Calculated properties

r2SCAN ΔSCF run on rutile TiO2 (space group P42/mnm), interstitial H next to interstitial H, charge +2, atom: Ti with 6 O at 1.83 to 2.15 Å, 2.4 Å from the defect (remark: such values missed their lab check, which had only other elements) finished: Ti 2p binding energy shift with respect to the pristine bulk = -0.10 eV, Ti 2p initial-state CLS vs. defect-free bulk = -0.20 eV, final-state term of the Ti 2p CLS (referenced to the defect-free bulk) = 0.10 eV
r²SCAN run on α-quartz SiO₂ (space group No. 154), As replacing Si complexed with H in an interstitial position, charge 0, C1 symmetry, local vibrational mode: the 2nd highest of 4, in a phonon gap finished: fraction of the mode's kinetic energy on one O atom 0.97 Å from the defect H atom = 0.33, kinetic energy fraction of the mode localized on a Si atom near the defect = 0.30, fraction of the mode's kinetic energy localized on the defect's H atom = 0.26, inclination to the c axis of the motion of the hydrogen atom in the defect = 66 deg
r²SCAN run on amorphous InGaZnO₄ generated with a cooling rate of 3 K/ps, Zn atom (neighbours O at 1.85, 1.87 and 2.00 Å; nearest metal Ga at 3.04 Å; 2.22 Å from the defect) at an O vacancy (charge +2; the missing O was bonded to 1 In, 1 Ga and 2 Zn; nearest metals Zn at 2.2 Å, In at 2.5 Å, Ga at 2.7 Å, Zn at 3.0 Å and In at 3.5 Å) (remark: not checked against measurements; a learned potential made the glass; includes a lasting rearrangement of the glass; without the cell's charged background, about 0.2 eV higher per unit of positive charge; with the core hole its sign may differ) finished: Zn 1s binding energy shift in the initial-state approximation, relative to the Zn mean in the pristine film = 1.14 eV, initial-state ΔBE(Zn 1s) vs. the same atom without the defect = 1.16 eV
transition-state theory with Eckart tunneling on ωB97M-V//ωB97X-D3(BJ) run on the gas-phase oxidative addition IrCp(CO) + NH3 → IrH(NH2)Cp(CO) (remark: this method missed its lab check on rates; needs a change of spin, so may be far slower; overstated, as the saddle lies below the reactants; may be far slower at low pressure; strong spin-orbit coupling is left out) finished: log10 k (k in cm³ molecule⁻¹ s⁻¹, 100 °C, singlet path, high-pressure limit) = -9.3, log10 k (k in cm³ molecule⁻¹ s⁻¹, 200 °C, singlet path, high-pressure limit) = -9.8, log10 k (k in cm³ molecule⁻¹ s⁻¹, 300 °C, singlet path, high-pressure limit) = -10.4, log10 k (k in cm³ molecule⁻¹ s⁻¹, 400 °C, singlet path, high-pressure limit) = -10.9
DD-RSH-CAM run on ZrHfO₄ (space group No. 4), Cr replacing Hf, ordered alloy (remark: less sure for a partly filled d or f shell; the carriers may be the host's own; a charge may not be stable; this method missed its lab check) finished: trap level E_t − E_v (-2/-3) = 6.33 eV, trap depth E_c − E_t (-2/-3) = 0.41 eV
ωB97M-V/SMD//B3LYP-D4 with no outer waters run on water-solvated [MgF(OH)(H₂O)₄] complex, distorted octahedron, spin multiplicity 1 finished: E_HOMO = -9.930 eV, ε_LUMO (orbital may be diffuse) = 0.539 eV, ΔG_solv (implicit solvent) = -181.1 kJ/mol, total dipole μ_tot = 8.52 D
RPBE run on hcp Ru, diffusion of the Zr_{Ru}-V_{Ru} complex, path: the lowest for long-range travel finished: E_m = 2.38 eV
optB88-vdW//rev-vdW-DF2 run on CCHCHCHC* dissociation into CHCHCHC* and C* on Ir(111) (remark: the same calculation in rev-vdW-DF2 missed its lab check) finished: forward activation barrier from the adsorbed reactant = 1.67 eV